When InS3Sc (space group #36) is calculated with HSE06+D3, the formation energy per atom is -1.39 eV per atom.
We ran HSEsol on In3GaSb4 (space group P-43m) and found that its formation energy per atom is -0.20 eV per atom.